Calculated properties

1. ordered CsPbI2Cl0.5Br0.5 [Amm2]: BEEF-vdW (remark: doubtful: the cell and its end members may not have kept one structure) energy of mixing from Cs2Pb2Cl5Br and Cs2Pb2I5Br in the Amm2 structure 6.246 meV/atom
2. ordered CsPbI1.5ClBr0.5 [Amm2]: PBEsol (remark: doubtful: the cell and its end members may not have kept one structure) energy of mixing from Cs2Pb2Cl5Br and Cs2Pb2I5Br in the Amm2 structure 8.133 meV/atom